Computed values

crystal	space group	theory	highest LO frequency of the IR-active modes [cm^-1]
Ca6NbO8	Fm-3m	PBEsol+U	583
Ag$_2$In$_2$SSe$_3$	C2, #5	r2SCAN and r2SCAN+rVV10	330
AsSSe	P2$_1$, #4	r2SCAN and r2SCAN+rVV10	370
KNaTe	Pnma, #62	r2SCAN and r2SCAN+rVV10	191
Ga$_2$Te$_5$	I4/m, #87	r2SCAN and r2SCAN+rVV10	217
pyrochlore O$_7$Tb$_2$Ti$_2$	-	r²SCAN	719
PtAuF6	P-1	r2SCAN and HSE06	643
MgAl2TiO6	R3	r²SCAN	839
AgO$_8$PtS$_2$	C2/m, #12	r2SCAN and HSE06	1294
Au$_2$CaGeS$_2$Se$_2$	C2, #5	r2SCAN and r2SCAN+rVV10	374
Cs2RuCl6	Fm-3m	r2SCAN+rVV10 and HSE06	342
In$_2$Se$_4$Sr	Cccm, #66	r2SCAN and r2SCAN+rVV10	242
Li$_{14}$N$_6$O$_3$P$_2$	P$\bar{3}$, #147	r²SCAN	1063
CdI2-type I$_2$Mg	-	r2SCAN and r2SCAN+rVV10	291
CMnN$_2$	R$\bar{3}$m, #166	r2SCAN and HSE06	2230
Ca$_5$FeO$_6$	C2/m, #12	r2SCAN+U and HSE06	602